Calculated properties

| Compound | System | Functional | Remark | IIR per cell (E ⊥ surface) [km/mol] |
|---|---|---|---|---|
| bare Ru(0001) | band of the C-H stretch of CH3 bonded to N (the highest in wavenumber of 4 such; 2 modes per cell) at the reacting site after the step Ti(NMe2)4 → Ti(NMe2)3* + NMe2*, 1.0 nm² cell | rev-vdW-DF2 | not checked against measurements; the product may have lower forms | 0.8 |